{"compound": "tetragonal Pb3HfTi2O9", "space_group": "P4mm", "method": "PBE", "remark": "doubtful", "unit cell dimension c [angstrom]": 13.74}
{"compound": "orthorhombic TiMoSi4", "space_group": "Amm2", "system": "biaxial ε∥ = +1%, (001) plane", "method": "PET-MAD-S 1.6 (machine-learned potential)", "ΔE vs. the undeformed cell [meV/atom]": 2.672, "average in-plane stress (tensile positive) [GPa]": 2.996}
{"compound": "GeHf2O6", "space_group": "C2", "system": "+1.2% biaxial strain in the (100) plane", "method": "PBE", "ΔE vs. the undeformed cell [meV/atom]": 0.243, "average in-plane stress (tensile positive) [GPa]": 0.573}
{"compound": "A15 Nb3Pt", "system": "+2% biaxial strain parallel to (001), zero out-of-plane strain", "method": "PET-OMat-S (machine-learned potential)", "ΔE vs. the undeformed cell [meV/atom]": 19.89, "average in-plane stress (tensile positive) [GPa]": 8.736}
{"compound": "delta-TiH2", "method": "LDA", "frequency of the lowest Γ-point optical mode (negative values denote imaginary frequencies) [cm⁻¹]": 1193}
{"compound": "monoclinic MoCrSi2", "space_group": "P21", "system": "biaxial ε∥ = -1.6%, (001) plane", "method": "PBEsol", "remark": "doubtful", "magnetic moment per atom [μB per atom]": 0.00}
{"compound": "ScCl3", "system": "2D sheet", "method": "PBE", "ionization potential (IP) [eV]": 8.20}
{"compound": "tetragonal Ba2VSbO6", "space_group": "P4/mmm", "method": "LDA", "density of states within about 0.2 eV of the Fermi energy [states/eV per atom]": 0.291, "degree of spin polarisation around EF [%]": 67.03, "largest local magnetic moment (spin contribution) [μB]": 1.157}